{"formula": "Ag2MgHgAs2S6", "sg": "No. 1", "case": "uniaxial strain ε = -1.5% along [100]", "xc": "mBJ", "hole effective mass mh* harmonically averaged over directions [m₀]": 1.290}
{"formula": "Cs2Sr2BrCl5", "sg": "No. 139", "xc": "PBEsol", "remark": "doubtful", "hole effective mass mh* harmonically averaged over directions [m₀]": 1.603}
{"formula": "α-LiH2N", "sg": "I-4", "xc": "r²SCAN", "hole effective mass mh* harmonically averaged over directions [m₀]": 3.950}
{"formula": "BaCu2PI", "sg": "No. 107", "xc": "PW91", "remark": "doubtful: the gap is so narrow that the bands may be inverted", "hole effective mass mh* harmonically averaged over directions [m₀]": 0.458}
{"formula": "lithium metathiogermanate", "sg": "No. 9", "xc": "r2SCAN+rVV10", "remark": "doubtful", "hole effective mass mh* harmonically averaged over directions [m₀]": 0.834}
{"formula": "CsNaH2O2", "sg": "No. 6", "xc": "PBE+D3", "remark": "doubtful", "hole effective mass mh* harmonically averaged over directions [m₀]": 1.855}
{"formula": "AgInClBr", "sg": "No. 38", "case": "uniaxial strain ε = -0.5% along [100]", "xc": "rev-vdW-DF2", "remark": "doubtful", "hole effective mass mh* harmonically averaged over directions [m₀]": 0.765}
{"formula": "Bi2ScAlO6", "sg": "No. 123", "xc": "PBE", "remark": "doubtful", "hole effective mass mh* harmonically averaged over directions [m₀]": 1.390}
{"formula": "ZrCoP", "sg": "F-43m", "xc": "LDA", "hole effective mass mh* harmonically averaged over directions [m₀]": 1.197, "Hill-averaged shear modulus GH [GPa]": 95.83, "E_Hill [GPa]": 247.0, "elastic modulus C11 [GPa]": 340.6, "elastic modulus C12 [GPa]": 121.8}
{"formula": "Zn2SnHfO6", "sg": "No. 146", "xc": "PBEsol", "remark": "doubtful", "hole effective mass mh* harmonically averaged over directions [m₀]": 3.944}
{"formula": "HfSi5N8", "sg": "No. 6", "xc": "PBE", "hole effective mass mh* harmonically averaged over directions [m₀]": 1.218}
{"formula": "Ge2Y2Te5", "sg": "No. 164", "xc": "LDA", "hole effective mass mh* harmonically averaged over directions [m₀]": 0.539}